DFT results

| crystal | case | functional | remark | isotropic hyperfine parameter for ⁶⁹Ga [MHz] | smallest-magnitude principal value of the ⁶⁹Ga hyperfine tensor [MHz] | intermediate-magnitude principal value of the ⁶⁹Ga hyperfine tensor [MHz] | largest-magnitude principal value of the ⁶⁹Ga hyperfine tensor [MHz] |
|---|---|---|---|---|---|---|---|
| amorphous Ga2O3 | Ga atom (neighbours O at 1.82, 1.83 and 1.93 Å; nearest metal Ga at 2.90 Å; 2.63 Å from the defect) with the most spin in its sphere at interstitial H (charge 0; as a hydroxyl; nearest metals Ga at 2.4 Å, Ga at 2.6 Å, Ga at 2.6 Å, Ga at 3.2 Å and Ga at 3.2 Å) | LAK on r2SCAN geometries | not checked against measurements; a learned potential made the glass; the isotropic part lacks core polarization; this form is never the stable one in HSE06 | 2463 | 2386 | 2388 | 2614 |
| amorphous InGaZnO4 of low density (4.75 g/cm³) | Ga atom (neighbours O at 1.80, 1.85 and 1.90 Å; nearest metal Zn at 2.87 Å; 3.84 Å from the defect) with the most spin in its sphere at an O vacancy holding one H (charge 0; as H on metal; the missing O was bonded to 1 Ga and 3 Zn; nearest metals Ga at 1.6 Å, Zn at 1.8 Å, Zn at 2.2 Å, Zn at 3.7 Å and Zn at 3.8 Å) | r2SCAN | not checked against measurements; a learned potential made the glass; this method's Ga and In couplings were 30 to 70% too small in two measured radicals; the isotropic part lacks core polarization; this form is never the stable one in HSE06 | 1666 | 1600 | 1607 | 1790 |
| non-crystalline Ga-Zn oxide of metal composition Ga:Zn = 2:1 | Ga atom (neighbours O at 1.81, 1.83 and 1.84 Å; nearest metal Ga at 2.88 Å; 1.81 Å from the defect) at an O vacancy (charge +1; the missing O was bonded to 2 Ga and 1 Zn; nearest metals Ga at 1.4 Å, Ga at 1.8 Å, Zn at 2.6 Å, Ga at 3.5 Å and Zn at 3.6 Å) | LAK on r2SCAN geometries | not checked against measurements; a learned potential made the glass; the isotropic part lacks core polarization; this form is never the stable one in HSE06 | 883 | 825 | 827 | 997 |
| amorphous multicomponent oxide with In, Ga and Zn cations in a mole ratio of 1:4:1 | Ga atom (neighbours O at 1.81, 1.81 and 1.86 Å; nearest metal In at 2.83 Å; 3.08 Å from the defect) at an O vacancy holding one H (charge 0; as H on metal; the missing O was bonded to 3 Ga; nearest metals Ga at 1.8 Å, Ga at 2.0 Å, Ga at 2.3 Å, In at 2.9 Å and Zn at 3.1 Å) | r2SCAN | not checked against measurements; a learned potential made the glass; the structure isn't a minimum in HSE06; this method's Ga and In couplings were 30 to 70% too small in two measured radicals; the isotropic part lacks core polarization; this form is never the stable one in HSE06 | 261 | 226 | 230 | 326 |
| non-crystalline Ga-Zn oxide of metal composition Ga:Zn = 5:1 | Ga atom (neighbours O at 1.85, 1.87, 1.93 and 1.96 Å; nearest metal Ga at 2.85 Å; 2.28 Å from the defect) at an O vacancy holding one H (charge 0; as H on metal; the missing O was bonded to 3 Ga; nearest metals Ga at 1.7 Å, Ga at 2.2 Å, Ga at 2.3 Å, Zn at 3.2 Å and Ga at 3.5 Å) | r2SCAN | not checked against measurements; a learned potential made the glass; this method's Ga and In couplings were 30 to 70% too small in two measured radicals; the isotropic part lacks core polarization; this form is never the stable one in HSE06 | 295 | 273 | 274 | 337 |
| amorphous multicomponent oxide with In, Ga and Zn cations in a mole ratio of 1:3:2 | Ga atom (neighbours O at 1.79, 1.82 and 1.86 Å; nearest metal Ga at 2.72 Å; 1.69 Å from the defect) at an O vacancy holding one H (charge 0; as H on metal; the missing O was bonded to 3 Ga; nearest metals Ga at 1.7 Å, Ga at 2.0 Å, Ga at 2.1 Å, Ga at 3.4 Å and Ga at 3.6 Å) | LAK on r2SCAN geometries | not checked against measurements; a learned potential made the glass; the isotropic part lacks core polarization; this form is never the stable one in HSE06 | 768 | 714 | 717 | 872 |
| amorphous multicomponent oxide with In, Ga and Zn cations in a mole ratio of 1:1:2 | Ga atom (neighbours O at 1.82, 1.85 and 1.86 Å; nearest metal Ga at 3.04 Å; 1.89 Å from the defect) with the most spin in its sphere at an O vacancy holding one H (charge 0; as H on metal; the missing O was bonded to 2 Ga and 1 Zn; nearest metals Ga at 1.9 Å, Zn at 2.5 Å, Ga at 2.7 Å, Zn at 3.1 Å and Zn at 3.2 Å) | LAK on r2SCAN geometries | not checked against measurements; a learned potential made the glass; the isotropic part lacks core polarization; this form is never the stable one in HSE06 | 2128 | 2051 | 2052 | 2282 |
| non-crystalline In-Ga oxide of metal composition In:Ga = 1:2 | Ga atom (neighbours O at 1.83, 1.90, 2.01, 2.03 and 2.07 Å; nearest metal Ga at 2.98 Å; 2.09 Å from the defect) at an O vacancy (charge +1; the missing O was bonded to 1 In and 3 Ga; nearest metals Ga at 2.1 Å, In at 2.1 Å, Ga at 2.2 Å, Ga at 2.4 Å and Ga at 3.2 Å) | r2SCAN | not checked against measurements; a learned potential made the glass; it may ionize in a larger cell; this method's Ga and In couplings were 30 to 70% too small in two measured radicals; the isotropic part lacks core polarization; this form is never the stable one in HSE06 | 149 | 144 | 145 | 159 |
| non-crystalline Ga-Zn oxide of metal composition Ga:Zn = 1:1 | Ga atom (neighbours O at 1.81, 1.85 and 1.90 Å; H at 1.62 Å; nearest metal Zn at 3.00 Å; 1.62 Å from the defect) at an O vacancy holding one H (charge 0; as H on metal; the missing O was bonded to 2 Ga and 1 Zn; nearest metals Zn at 1.8 Å, Ga at 1.9 Å, Ga at 2.1 Å, Zn at 3.4 Å and Ga at 3.5 Å) | r2SCAN | not checked against measurements; a learned potential made the glass; this method's Ga and In couplings were 30 to 70% too small in two measured radicals; the isotropic part lacks core polarization; this form is never the stable one in HSE06 | 434 | 415 | 416 | 472 |
| non-crystalline In-Ga oxide of metal composition In:Ga = 1:5 | Ga atom (neighbours O at 1.81, 1.85, 1.87 and 1.89 Å; nearest metal Ga at 3.10 Å; 4.29 Å from the defect) at an O vacancy (charge +1; the missing O was bonded to 4 Ga; nearest metals Ga at 1.9 Å, Ga at 2.1 Å, Ga at 2.4 Å, Ga at 2.4 Å and Ga at 3.2 Å) | r2SCAN | not checked against measurements; a learned potential made the glass; this method's Ga and In couplings were 30 to 70% too small in two measured radicals; the isotropic part lacks core polarization; this form is never the stable one in HSE06 | 101 | 97.0 | 98.0 | 107 |